| crystal | system | theory | remark | RA_doped − RA_clean [fΩ m²] | RA product [fΩ m²] | R̄ [%] | G/A (Landauer) [×10¹⁵ S/m²] |
|---|---|---|---|---|---|---|---|
| C at the Σ11 (332)[1-10] symmetric tilt grain boundary in bcc Mo | interstitial, 4.3 solute atoms per nm² | LAK + Landauer transport | the same calculation in r2SCAN missed its lab check on pure metals' clean boundaries; may not be converged | 0.148 | 1.11 | 56.1 | 0.5075 |